Formula, Symmetry, System, Method, Remark, Result
beta-Pb3P2O8, -, +2% biaxial strain in the (11-20) plane, rev-vdW-DF2, -, "energy relative to the unstrained cell 1.872 meV/atom; mean in-plane stress, positive in tension 1.306 GPa"
SnSi2Ge3, I-4m2, +3% biaxial strain in the (001) plane, PET-OMAD-S (machine-learned potential), -, "energy relative to the unstrained cell 12.00 meV/atom; mean in-plane stress, positive in tension 2.709 GPa"
FeNiB2, I-4m2, "-3.6% biaxial strain in the (001) plane, other dimensions held", PET-OMat-S (machine-learned potential), -, "energy relative to the unstrained cell 40.27 meV/atom; mean in-plane stress, positive in tension -24.99 GPa"
C, -, "2D form, +1.2% biaxial strain in its plane", CHGNet 0.3.0 (machine-learned potential), -, "energy relative to the unstrained cell 7.424 meV/atom; mean in-plane stress, positive in tension 4.264 N/m"
Hg2SeTe, P3m1, +1% uniaxial strain along [11-20], PBEsol, -, "energy relative to the unstrained cell 0.329 meV/atom; uniaxial stress, positive in tension 0.353 GPa"
Ni4Ti3, R-3, +3.38% shear strain between [11-20] and [1-100], MEAM (force field), -, energy relative to the unstrained cell 2.326 meV/atom; shear stress 1.776 GPa
ordered ZnS0.5Te0.5, P3m1, -0.75% biaxial strain in the (11-20) plane, PET-OMat-S (machine-learned potential), -, "energy relative to the unstrained cell 0.793 meV/atom; mean in-plane stress, positive in tension -0.680 GPa"
W2IrPt, Pmm2, -2.25% biaxial strain in the (100) plane, PET-MAD-S 1.6 (machine-learned potential), -, "energy relative to the unstrained cell 27.90 meV/atom; mean in-plane stress, positive in tension -13.26 GPa"
MoW2O9, Cmmm, +0.8% biaxial strain in the (001) plane, PET-OMAD-S (machine-learned potential), -, "energy relative to the unstrained cell 2.590 meV/atom; mean in-plane stress, positive in tension 3.422 GPa"
ordered Ga1.5Al0.5O3, Cm, -0.5% biaxial strain in the (001) plane, SevenNet-l3i5 (machine-learned potential), -, "energy relative to the unstrained cell 0.537 meV/atom; mean in-plane stress, positive in tension -1.631 GPa"
TiHfS2Se2, -, "2D form, +1% uniaxial strain along a shortest lattice vector", r²SCAN, -, "energy relative to the unstrained cell 0.801 meV/atom; uniaxial stress, positive in tension 0.770 N/m"
NaSnN, P63mc, -2% uniaxial strain along [0001], PBEsol, -, "energy relative to the unstrained cell 2.054 meV/atom; uniaxial stress, positive in tension -1.802 GPa"
ordered Hf0.5Ti0.5N, P-6m2, -3% biaxial strain in the (10-10) plane, PBEsol, doubtful, energy relative to the unstrained cell 40.02 meV/atom
Cd3Au2Ni3, Pmmm, -0.8% biaxial strain in the (001) plane, PET-OMAD-S (machine-learned potential), -, "energy relative to the unstrained cell 0.985 meV/atom; mean in-plane stress, positive in tension -1.359 GPa"
Hf2PbBaO6, P4/mmm, +0.8% biaxial strain in the (001) plane, PBEsol, -, "energy relative to the unstrained cell 1.960 meV/atom; mean in-plane stress, positive in tension 3.025 GPa"
Sc2Ge2Te5, P-3m1, +1% uniaxial strain along [1-100], LDA, doubtful: it includes the strain energy of another functional's geometry, energy relative to the unstrained cell 3.070 meV/atom
NiO, P42/mmc, +1% uniaxial strain along [100], PBEsol, -, "energy relative to the unstrained cell 0.624 meV/atom; uniaxial stress, positive in tension 2.280 GPa"
ordered In0.75Ga0.25Se, Cm, +2.4% uniaxial strain along [010], r2SCAN+D3(BJ)-ATM, -, "energy relative to the unstrained cell 3.195 meV/atom; uniaxial stress, positive in tension 1.467 GPa"
CdHgSTe, P3m1, -1% biaxial strain in the (0001) plane, Stillinger-Weber (force field), -, "energy relative to the unstrained cell 1.638 meV/atom; mean in-plane stress, positive in tension -0.899 GPa"
rutile-type ZrO2, -, -1.5% biaxial strain in the (001) plane, PBEsol, -, "energy relative to the unstrained cell 6.574 meV/atom; mean in-plane stress, positive in tension -5.283 GPa"
Cu3Ni2, C2/m, -2% biaxial strain in the (001) plane, EAM (force field), -, "energy relative to the unstrained cell 6.841 meV/atom; mean in-plane stress, positive in tension -4.896 GPa"
ZnS, P63mc, -0.8% biaxial strain in the (0001) plane, Stillinger-Weber (force field), -, "energy relative to the unstrained cell 0.885 meV/atom; mean in-plane stress, positive in tension -0.940 GPa"
In, I-43d, -2% biaxial strain in the (001) plane, PET-OMAD-S (machine-learned potential), -, "energy relative to the unstrained cell 2.902 meV/atom; mean in-plane stress, positive in tension -0.940 GPa"
Al3Ta2C4, P63/mmc, -1% uniaxial strain along [1-100], PET-MAD-S 1.6 (machine-learned potential), -, "energy relative to the unstrained cell 1.245 meV/atom; uniaxial stress, positive in tension -3.551 GPa"
AuAg3Mg4, Im-3m, -2.25% biaxial strain in the (001) plane, EAM (force field), -, "energy relative to the unstrained cell -1.581 meV/atom; mean in-plane stress, positive in tension 0.624 GPa"
NbHf3O8, Amm2, +0.75% biaxial strain in the (001) plane, CHGNet 0.3.0 (machine-learned potential), -, "energy relative to the unstrained cell 1.662 meV/atom; mean in-plane stress, positive in tension 3.089 GPa"
SnCdCu2O4, C2/m, -1.2% biaxial strain in the (100) plane, PBEsol, -, "energy relative to the unstrained cell 2.432 meV/atom; mean in-plane stress, positive in tension -2.109 GPa"
In2GeSiO7, Cm, -2% biaxial strain in the (001) plane, SevenNet-0 (machine-learned potential), -, "energy relative to the unstrained cell 5.168 meV/atom; mean in-plane stress, positive in tension -3.168 GPa"
Ti4CN3, C2/m, +1.6% uniaxial strain along [100], GFN1-xTB (tight binding), -, "energy relative to the unstrained cell 2.476 meV/atom; uniaxial stress, positive in tension 4.650 GPa"
ordered AlAs0.5P0.5, P-4m2, -0.5% uniaxial strain along [110], PBE+D3(BJ), doubtful: it includes the strain energy of another functional's geometry, energy relative to the unstrained cell -0.433 meV/atom
Ti2SrBaO6, P4mm, -1.6% uniaxial strain along [110], PBEsol, -, "energy relative to the unstrained cell 3.031 meV/atom; uniaxial stress, positive in tension -4.688 GPa"
PbF2, Fm-3m, +4.5% shear strain between [110] and [001], r²SCAN, -, energy relative to the unstrained cell 2.513 meV/atom; shear stress 1.035 GPa